First-principles data

Compound & Symmetry & Method & Unscreened free-electron (Drude) plasma energy [eV] & Lowest principal unscreened plasma frequency [eV] & Energy of the lowest plasmon mode [eV] & Solar energy absorption of an opaque layer [%] & Visible light transmission (VLT) through a 10 nm film [%] & Width of the hyperbolic region [eV] \\
\hline
monoclinic Ca$_{3}$Ir$_{2}$Si$_{4}$ & C2/m, no. 12 & r2SCAN meta-GGA & 3.14 & 2.20 & 16.21 & 52 & 34 & 0.00 \\